Calculated properties

r2SCAN predicts that N segregated at the Σ7 (321)[$\bar{1}$11] symmetric tilt grain boundary in fcc Rh (A = 0.81 nm² per solute) (remark: not checked against measurements; the host has moments that may be an artifact) has an E$_{seg}$^FS (interstitial site in bulk Rh → most stable site on either fracture surface, negative = bound) of -2.38 eV.